Crystal & Symmetry & System & Method & Remark & Result \\
\hline
Mn₂ZnC (manganese zinc carbide) & P6₃/mmc, no. 194 & (10-10) face, slab thickness = 9.7 Å & r²SCAN & - & average nearest-neighbour interatomic distance 2.124 Å; slab thickness d between the centres of the outermost atoms 8.972 Å; shortest interatomic contact 1.951 Å \\
TiNb2V3N6 & P1 & neutral V vacancy (site 3 of 3), 36-atom cell, from the pure elements & MS1 & doubtful: it includes the strain energy of another functional's geometry & defect formation energy -0.22 eV \\
BaCu₂Te₂ (barium copper telluride) & Pnma, no. 62 & (0 1 0) face, slab thickness = 8.8 Å & LDA & - & CBM depth below vacuum 2.66 eV \\
TiIrCo6 & P4/mmm & Pt substituting for Ir, 1 in 4 & PBEsol+DMFT & - & largest persistent d-electron local moment in the paramagnet 0.439 μB; largest instantaneous d-shell magnetic moment 1.606 μB \\
intermetallic Mg₈Ga & I4/mmm, no. 139 & - & r²SCAN & - & density of states N(E) averaged over approximately E_F ± 0.2 eV 0.353 states/eV per atom \\
Hf2ZrTiN2 & Amm2 & (010) surface, 15.0 Å film & LDA & - & work function 3.79 eV \\
zircon-type yttrium vanadate & - & substitutional cerium on the yttrium site (Ce_Y), 1/6 substitution & r²SCAN & - & ΔE_sub 0.55 eV \\
Ga₃Al₂P₅ (gallium aluminum phosphide) & C2, no. 5 & (1 0 0) face, slab thickness = 17.2 Å & HISS & doubtful: it includes the strain energy of another functional's geometry & surface formation energy 1.58 J m⁻² \\
rock-salt lead monotelluride & - & substitutional magnesium on the lead site (MgPb), 1/16 substitution & PBEsol & - & ΔE_sub -0.66 eV \\
Mg₆In₂N (magnesium indium nitride) & Fm-3m, no. 225 & - & PET-MAD-S 1.6 (machine-learned potential) & - & lowest optical-branch frequency at the BZ center (negative for an imaginary mode) 95.79 cm⁻¹ \\
intermetallic AuAgCuIn & P3m1, no. 156 & neutral silver vacancy (VAg), supercell of 36 atoms & PBEsol & - & density of states N(E) averaged over approximately E_F ± 0.4 eV 0.299 states/eV per atom \\
KAuC2 & P4/mmm & (110) surface, 9.0 Å film & HSE06 & - & CBM depth below vacuum 2.62 eV \\